First-principles data

With harmonic transition-state theory on r2SCAN+rVV10//rev-vdW-DF2, we obtain for the reaction Ru(MeCp)* → Ru* + (MeCp)* on Ru(0001) (remark: the same calculation in rev-vdW-DF2 missed its lab check on barriers; DFT didn't follow the whole path) a log10 of the forward rate constant in s⁻¹ (200 °C) of 4.3, a log10 of the forward rate constant in s⁻¹ (300 °C) of 5.6, a log10 of the forward rate constant in s⁻¹ (400 °C) of 6.5 and a log10 of the backward rate constant in s⁻¹ (300 °C, per site at unit coverages) of 6.0. Calculations on the reaction NH3* + F* → NH2* + HF* on Mo(111) with harmonic transition-state theory on r2SCAN+rVV10//rev-vdW-DF2 (remark: the same calculation in rev-vdW-DF2 missed its lab check on barriers; a lower minimum lies just before the saddle) yield a log10 of the forward rate constant in s⁻¹ (200 °C, per site at unit coverages) of 3.3, a log10 of the forward rate constant in s⁻¹ (300 °C, per site at unit coverages) of 4.8 and a log10 of the forward rate constant in s⁻¹ (400 °C, per site at unit coverages) of 5.8.